First-principles data

ordered Si<sub>0.5</sub>Sn<sub>0.5</sub> [P6<sub>3</sub>/mmc] by DFT (PBEsol) -> lowest zone-center optical phonon frequency (negative if imaginary) 40.69 cm⁻¹
Co<sub>4</sub>GeAs [P-6m2] by DFT (PBE) -> density 9.136 g/cm³, mean nearest-neighbour distance 2.371 Å, lattice parameter a 3.985 Å, c-axis length 5.066 Å, avg. NN distance at the As site (11 neighbors) 2.523 Å
MgCd<sub>2</sub>S<sub>3</sub> [P6<sub>3</sub>mc], biaxial ε<sub>∥</sub> = +1%, (10-10) plane by DFT (PBE) -> elastic strain energy 1.004 meV per atom, direction-averaged in-plane stress σ<sub>ip</sub> (positive for tension) 0.764 GPa
Mn<sub>3</sub>Fe<sub>3</sub>Ge<sub>2</sub> [P-6m2], uniaxial [0001] strain of -4.5% by DFT (PBEsol) -> average transverse strain 1.533 %
Y<sub>2</sub>ScBN<sub>4</sub> [Pmm2] by DFT (PBE) -> cell volume per atom 14.0 Å3/atom
In3GaTe4, sheet, +1.5% biaxial strain in its plane by BLYP -> conduction band minimum below the vacuum level 3.96 eV
CdGeCl<sub>6</sub>, 2D sheet, at the lattice parameters of CdSiCl<sub>6</sub> by MACE-MPA-0 (machine-learned potential) (remark: without LO-TO splitting) -> highest-frequency Γ mode without LO–TO splitting 304 cm⁻¹
RuNiGeSi [Pm] by DFT-LDA -> ΔE<sub>f</sub> -0.48 eV atom⁻¹
4H-ZnS [P63mc], started as P63mc by DFT (PBEsol) -> relative total energy (R3m phase taken as zero) 0.28 meV per atom
Li<sub>8</sub>PtO<sub>6</sub> [R-3], P = 2.5 GPa by vdW-DF-cx -> directional harmonic mean hole mass ⟨1/m<sub>h</sub>*⟩⁻¹ 2.436 m_e
ordered Ga<sub>0.375</sub>Al<sub>0.625</sub>N [Cm], biaxial ε<sub>∥</sub> = -0.5%, (001) plane by DFT (PBEsol) -> directional harmonic mean hole mass ⟨1/m<sub>h</sub>*⟩⁻¹ 0.634 m_e, elastic strain energy 0.700 meV per atom, direction-averaged in-plane stress σ<sub>ip</sub> (positive for tension) -1.964 GPa
praseodymium cuprate [I4/mmm], -3% strain along [100], no Poisson relaxation by DFT (PBEsol) -> spin polarization P close to the Fermi level 96.13 %, maximum local spin moment 1.680 μ_B, uniaxial tensile stress (negative in compression) -9.758 GPa [measured: unstrained Pr2CuO4 (I4/mmm): ordered moment 0.4 μB (for Cu, neutron scattering)]
ordered Ge<sub>0.25</sub>Si<sub>0.75</sub> [P3m1] by GFN1-xTB (tight binding) -> B<sub>0</sub> 81 GPa
Ba<sub>3</sub>Mg<sub>2</sub>HgB<sub>3</sub>O<sub>9</sub>F<sub>3</sub> [R3] by PBE+D3 (remark: doubtful: the cell isn't fully relaxed) -> theoretical electronic band gap 2.72 eV
Ag2Cd [I4/mmm] by DFT-LDA (remark: doubtful) -> average band velocity magnitude at E<sub>F</sub> 13.99 10⁵ m/s
ThCoSn<sub>4</sub> [Cmcm] by DFT (PBEsol) (remark: doubtful: it relaxed to a cell whose proportions differ from the given one's by over 8%) -> near-Fermi-level density of states (DOS, window half-width ≈ 0.4 eV) 0.629 states/eV per atom, Voigt–Reuss–Hill shear modulus 29.07 GPa, E<sub>VRH</sub> 78.62 GPa, ν (Hill average) 0.352, longitudinal sound speed in the polycrystalline material 3.684 km/s, transverse elastic wave velocity in the polycrystal 1.758 km/s
ordered Ga<sub>0.75</sub>Al<sub>0.25</sub>N [Cm], biaxial ε<sub>∥</sub> = +1%, (001) plane by GFN1-xTB (tight binding) -> elastic strain energy 1.371 meV per atom, direction-averaged in-plane stress σ<sub>ip</sub> (positive for tension) 1.700 GPa
ScLuO3 [P3m1] by HSE06 hybrid DFT -> theoretical electronic band gap 5.43 eV
Pb<sub>3</sub>GeTe<sub>4</sub> [P4/mmm] by DFT-LDA -> cell volume per atom 30.6 Å3/atom
Sc<sub>3</sub>LuN [Pm-3m] by PET-OMat-S (machine-learned potential) -> lowest zone-center optical phonon frequency (negative if imaginary) 138.8 cm⁻¹
RuCo2PtSi8 [Pmmm] by r2SCAN meta-GGA -> ΔE<sub>f</sub> -0.40 eV atom⁻¹
Hf2Zr3MoN6 [Cm], -2.25% biaxial strain in the (100) plane by PET-OMat-S (machine-learned potential) -> elastic strain energy 18.03 meV per atom, direction-averaged in-plane stress σ<sub>ip</sub> (positive for tension) -11.55 GPa
lithium metaarsenite [P3m1] by PBE+D3(BJ) -> ΔE<sub>f</sub> -1.41 eV atom⁻¹
Cd<sub>4</sub>GeSiO<sub>8</sub> [P3m1] by DFT-LDA -> electron effective mass 0.25 m_e